HSE06 with independent particles, at long wavelengths predicts that PuRb2Se3 in C2/m, No. 12 has a zero-frequency IPA birefringence from the HSE06 band structure of 0.267 and a static refractive index (HSE06, independent-particle approximation) of 2.36.
HSE06 with independent particles, at long wavelengths predicts that Zn2HgTe3 in Cc, No. 9 has a zero-frequency IPA birefringence from the HSE06 band structure of 0.031 and a static refractive index (HSE06, independent-particle approximation) of 2.82.
HSE06 with independent particles, at long wavelengths gives CuFeO3 in R-3 a zero-frequency IPA birefringence from the HSE06 band structure of 0.081 and a static refractive index (HSE06, independent-particle approximation) of 2.77.
HSE06 with independent particles, at long wavelengths predicts that GaAlN2 in P3m1 has a zero-frequency IPA birefringence from the HSE06 band structure of 0.035 and a static refractive index (HSE06, independent-particle approximation) of 2.08.
HSE06 with independent particles, at long wavelengths gives K3MoF6 in Fm-3m a zero-frequency IPA birefringence from the HSE06 band structure of 0.000 and a static refractive index (HSE06, independent-particle approximation) of 1.42.
HSE06 with independent particles, at long wavelengths gives GdCsSe4 in P4/nbm, No. 125 a zero-frequency IPA birefringence from the HSE06 band structure of 0.436 and a static refractive index (HSE06, independent-particle approximation) of 2.49.
HSE06 with independent particles, at long wavelengths gives ZrMnO3 in R3c, No. 161 a zero-frequency IPA birefringence from the HSE06 band structure of 0.045 and a static refractive index (HSE06, independent-particle approximation) of 2.02.
HSE06 with independent particles, at long wavelengths gives Al2GeTe in I-42d, No. 122 a zero-frequency IPA birefringence from the HSE06 band structure of 0.017 and a static refractive index (HSE06, independent-particle approximation) of 3.05.